First-principles data

* bare Ru(0001), tetrakis(dimethylamido)hafnium adsorbed on a full inhibitor layer of 2,2,6,6-tetramethyl-3,5-heptanedione (enol) (bound by Hthd → C11H19O2* + ½ H2; 1.9 per nm²), 1.57 nm² cell: transition-state theory on optB88-vdW//r2SCAN+rVV10 (remark: not checked against measurements; with estimated vibrations) base-10 logarithm of the rate constant for desorption of the intact molecule in s⁻¹ at 150 °C 10.0, base-10 logarithm of the rate constant for desorption of the intact molecule in s⁻¹ at 250 °C 11.8, base-10 logarithm of the rate constant for desorption of the intact molecule in s⁻¹ at 350 °C 12.9
* a-InGaZnO (In:Ga:Zn = 5:1:6), Zn atom (bonded to 4 O; 2.30 Å from the defect) at an O vacancy holding one H (charge -1; as H on metal; the missing O was bonded to 1 In, 1 Ga and 2 Zn; nearest metals Zn at 1.9 Å, Ga at 1.9 Å, In at 2.2 Å, Zn at 2.3 Å and Zn at 3.4 Å): r²SCAN (remark: such values missed their lab check; a learned potential made the glass; it may ionize in a larger cell; metals trap two of the electrons, and in HSE06 such forms are almost never as stable as charge +1) ⁶⁷Zn C_Q 34.5 MHz, electric field gradient asymmetry parameter 0.63
* bare Cu(111), reaction HfCp(NMe2)3 → Hf(C5H5)(NMe2)2* + NMe2* (HfCp(NMe2)3 = (cyclopentadienyl)tris(dimethylamido)hafnium) at a full inhibitor layer of pyrrole (bound by pyrrole → C4H4N* + ½ H2; 4.0 per nm²), 1.48 nm² cell: optB88-vdW//r2SCAN+rVV10 (remark: not checked against measurements; an unconfirmed saddle; the inhibitors move aside, over an unknown barrier) TS energy relative to separated reactants 0.22 eV, activation barrier from the adsorbed state 1.36 eV, increase in TS energy caused by the inhibitor, relative to the uninhibited surface, each at its best site 0.62 eV
* Ru(Me-amd) adsorbed on Ru/Si-terminated CsCl-type RuSi(110), Me-amd: N,N'-dimethylacetamidinate: rev-vdW-DF2 q_Bader(ads) -0.20 e, Δφ on adsorption at 0.97 nm² per adsorbate -1.08 eV, harmonic ν_max of the adsorbate 3050 1/cm
* 3C-SiC (F-43m) with As on 6.25% of the C sites (3.0×10²¹ cm⁻³), periodic array of neutral dopants, at the undoped r2SCAN lattice, no spin-orbit coupling: r²SCAN (remark: the same calculation in HSE06 missed its lab check; the Fermi level is uncertain) E_F − E_VBM 2.199 eV
* gaseous CHI, name: iodomethylene: ωB97X-D3(BJ) (remark: a ground state's spin is unsure) C–H distance 1.105 Å, C–I distance 2.032 Å, H–C–I angle 105 degrees
* TiCl3 + Br⁺ + 2e⁻ channel in the electron ionization of gas-phase TiCl3Br: ωB97M-V//ωB97X-D3(BJ) (remark: not checked against measurements; unsure, as CCSD(T) disagrees) minimum energy thermochemically required for the reaction at 0 K 14.56 eV
* Ga-doped Pt(111) (one substitutional dopant, site 2.3 Å below the surface): rev-vdW-DF2 (remark: this method missed its lab check on pure metals) ΔE_sub (Ga from GaH3(g) − 3/2 H2(g), Pt to Pt(s)) -3.29 eV, ΔE_seg (this site minus the equivalent site at 4.6 Å depth) -0.13 eV
* H-passivated Si(100)-2×1 surface made up of H–Si–Si–H dimers, band of the rock of CH3 bonded to Si (mixed with the antisymmetric Si-C stretch of CH3 bonded to Si; the 3rd highest in wavenumber of 3 such; 3 modes per cell) at the reacting site after the step Si-H* + SiMe3Cl → Si-SiMe3* + HCl, simulation cell of 1.2 nm²: r2SCAN+rVV10 (remark: the product may have lower forms) position of the band's lowest-lying mode in the harmonic approximation 671 1/cm, harmonic wavenumber of the highest mode in the band 694 1/cm
* SiCl3OC(CH3)(CHC(CH3)(O))(ads) → SiCl2OC(CH3)(CHC(CH3)(O))(ads) + Cl(ads) on CoSi2(111) (Si-terminated): harmonic transition-state theory on RPBE//rev-vdW-DF2 300 °C reverse rate constant per site at unit coverages, log10(k/s⁻¹) -3.4, log10 of the reactive uptake coefficient per gas-surface collision at T = 300 °C -23.7
* PtS2/PtS2 bilayer in AbC CbA registry with the top layer rotated in plane by 180°, under a normal load of 8 GPa, stacking sequence read from the bottom, uppercase = anion: LDA (remark: not checked against measurements) energy (enthalpy) measured from the AbC AcB registry 569.87 meV per unit cell, interlayer spacing d (between the facing atomic planes) 3.015 Å
* N vacancy close to the GaN(0001)/Al2SiO5 interface, 1.5 Å into the GaN from interface 1, the Ga face, (0001), of GaN against Al2SiO5, total charge +1, reaction: the N vacancy + H2 → 2 H on its cations: HSE (remark: one path at one site in one model; not checked against measurements) forward activation energy 0.34 eV, E_a,rev 1.66 eV, energy of reaction (final minus initial state) -1.32 eV
* dipolar dissociation (DD) channel e⁻ + BH2(PH3) → H⁻ + [BH(PH3)]⁺ + e⁻ (gas phase): r2SCAN-D4//ωB97X-D3(BJ) (remark: not checked against measurements) minimum energy thermochemically required for the reaction at 0 K 10.61 eV
* the gas-phase dissociation CHF=CH → CHF + CH, parent molecule: 2-fluorovinyl radical: ωB97M-V//ωB97X-D3(BJ) (remark: not checked against measurements) dissociation energy at 0 K 6.31 eV
* gas-phase CO elimination from MoCl(CO)2⁻ yielding MoCl(CO)⁻: ωB97M-V//ωB97X-D3(BJ) (remark: not checked against measurements) energy change on dissociation at 0 K 2.14 eV
* tetragonal (P42/nmc) Hf0.5Zr0.5O2 with Gd on 12.5% of the cation sites and Ta on 12.5% of the cation sites, stress-free, one quasi-random Hf12Zr12Gd4Ta4O64 cell: HSE06 on r2SCAN+rVV10 geometries (remark: not checked against measurements; 4f levels left out) calculated bandgap (counting any defect levels) 5.45 eV